| crystal | space group | method | remark | mixing energy relative to Na₂CrO₄ and Li₂CrO₄ in the Cmcm structure [meV per atom] |
|---|---|---|---|---|
| sodium lithium chromium oxide NaLiCrO₄ | Cmcm, orthorhombic | DFT (PBEsol) | doubtful: the cell and its end members may not have kept one structure | -0.393 |